| Formula | Symmetry | Theory | Mean surface energy of the equilibrium morphology [J m⁻²] | Percentage of total facet area from the dominant form in the equilibrium morphology [%] | ECS flatness | Crystal elongation from the Wulff construction | Equilibrium morphology sphericity | 5 nm particle formation energy [eV/atom] |
|---|---|---|---|---|---|---|---|---|
| Hf6Be2PbSi4Te2 | Cmmm | r2SCAN+rVV10 | 0.84 | 64 | 3.78 | 1.1 | 0.68 | -0.564 |